Simulation summary

Calculations on CaYSe$_2$ (space group P6$_3$/mmc) with SevenNet-l3i5 (machine-learned potential) (remark: without LO-TO splitting) yield a top zone-centre optical mode of 186 1/cm. Calculations on Mg$_3$Zn$_3$S$_4$Te$_2$ (space group P3m1) with PET-OMat-S (machine-learned potential) yield a wavenumber of the lowest-lying optical phonon at the Brillouin zone centre (negative if imaginary) of 26.46 1/cm. With PBEsol+DMFT, we obtain for InV4NiSe8 (space group F-43m) a largest screened d-shell local moment in the paramagnetic phase of 1.242 μ_B, a largest equal-time local magnetic moment of any d shell of 2.173 μ_B and a quasiparticle mass renormalization of 2.755. With PET-MAD-S 1.6+D3(BJ) (machine-learned potential), we obtain for BaSnF6 (space group Fm-3m) a V/N of 23.8 Å³/atom.